DFT (r2SCAN) predicts that ScZrRuFe (space group F-43m, No. 216) (-0.75% equibiaxial strain in (001)) has a density of states within about 0.2 eV of the Fermi level of 0.515 states/eV per atom, a mean Fermi velocity of 5.420 10⁵ m/s, an energy relative to the unstrained cell of 1.958 meV/atom and a mean in-plane stress, positive in tension of -2.665 GPa. DFT (LDA) gives H6InLiRu (space group P312) a mean electron mass of 0.58 m_e. TM predicts that WAl2 (space group Cmcm) (remark: doubtful: it includes the strain energy of another functional's geometry) has an energy of formation of -0.10 eV/atom. hybrid DFT (HSE06) predicts that La2PSe (space group P4/mmm) (remark: doubtful: it includes the strain energy of another functional's geometry) has an energy of formation of -2.06 eV/atom. hybrid DFT (HSE06) gives BaMnWO<sub>6</sub> (space group P312, No. 149) (-2% [11-20] uniaxial strain) (remark: without LO-TO splitting) a top optical phonon of 826 cm-1. PBEsol+D3(BJ) gives Sr<sub>4</sub>SSe<sub>3</sub> (space group Cmmm, No. 65) a hole mass (harmonic mean over directions) of 0.440 m_e. DFT (PBEsol) gives RbCsSc<sub>2</sub>Se<sub>4</sub> (space group P-6m2, No. 187) an elastic constant C13 of 24.86 GPa, an elastic constant C33 of 86.84 GPa, an elastic constant C44 of 26.76 GPa, a Poisson's ratio (Hill average) of 0.249, a longitudinal speed of sound in a polycrystal of 4.026 km/s and a transverse speed of sound in a polycrystal of 2.329 km/s. DFT (PBEsol) gives TaPt (space group P4/nmm) a density of states within about 0.2 eV of the Fermi level of 0.466 states/eV per atom, a mean Fermi velocity of 5.559 10⁵ m/s, a shear modulus (Hill average) of 89.19 GPa, a Young's modulus (Hill average) of 239.5 GPa, an elastic constant C11 of 313.3 GPa and an elastic constant C12 of 262.1 GPa.